DFT results

When a Ga vacancy near the Al2O3/As-terminated In0.5Ga0.5As(001) interface (5.4 Å deep in In0.5Ga0.5As, measured from interface 1 (upper As-terminated (001) face of In0.5Ga0.5As against Al2O3), 4 As neighbours) is calculated with HSE (remark: one site in one model; a metastable level; the defect moves or rebonds away from this site; this method missed its lab check), the +3/+2 CTL relative to the In0.5Ga0.5As VBM is 0.12 eV, the thermodynamic transition level (+3/+2), energy below the conduction band edge of In0.5Ga0.5As is 0.40 eV, the +3/+2 trap level above the valence band edge of amorphous Al2O3 is 4.19 eV and the E_c − E(+3/+2), amorphous Al2O3 is 1.25 eV.